r²SCAN+U gives La2Fe2O7 (Fd-3m) a DOS at E_F of 0.18 per eV per atom.

r²SCAN+rVV10 shifted to the HSE06 gap gives ordered Rb0.5Na0.5NH2 (Pnma) a n_∞ of 1.62, an ε_∞ of 2.61, a real part of the complex refractive index at 589 nm of 1.64, a double refraction at long wavelengths of 0.010, a birefringence at 589 nm of 0.014 and an Abbe number of 29.